PET-OMAD-S (machine-learned potential) predicts that SnGeSb2Te5 in R3m (remark: doubtful: it includes the strain energy of another functional's geometry) has an E_form of -0.1 eV per atom.